formula  symmetry  system  theory  remark  result
SrMnSn3  Pm-3m  -  HSE06  not the ground state  near-Fermi-level density of states (DOS, window half-width ≈ 0.4 eV) 0.618 states/eV per atom; highest spin moment of any atom 3.936 Bohr magnetons
Li$_2$CdSiS$_2$Se$_2$  Pm  -  r²SCAN  -  average electron effective mass 0.26 m_0
Tl$_2$Al$_2$Se$_3$Te  Pm  -  DSH  -  computed smallest direct gap 1.369 eV
ZrTiTa$_2$Nb$_4$Ge$_4$  Pmm2  lattice parameters set to ZrTiTa$_2$V$_4$Ge$_4$ values  PBEsol  -  near-Fermi-level density of states (DOS, window half-width ≈ 0.4 eV) 0.445 states/eV per atom
Cs$_2$TeO$_2$F$_4$  I4/mmm  -  PBEsol  -  Hill shear modulus 5.84 GPa; Hill Young's modulus E$_H$ 15.87 GPa; v$_t$ (polycrystal) 1.142 km s⁻¹; Θ$_D$ (elastic) 139.5 K
Ta$_3$Al  P4/mmm  -  r²SCAN  doubtful  mean magnitude of the group velocity on the Fermi surface 3.700 10⁵ m/s
Sr$_2$CdAl$_7$  P$\bar{4}$m2  -  r²SCAN  -  compression modulus 57 GPa
sodium antimonate (NaSbO$_3$)  Cmcm  -  PBEsol  -  average electron effective mass 0.48 m_0